Simulation summary

Task: estimate the TASK result for an O vacancy near the interface of amorphous Al2O3 on SnO(001) (3.8 Å into the amorphous Al2O3 from interface 2, at a site bonded to 3 Al) (remark: one site in one model; one charge is only metastable; the same calculation in HSE06 missed its lab check).
Answer: (+1/0) charge transition level above the VBM of SnO -0.40 eV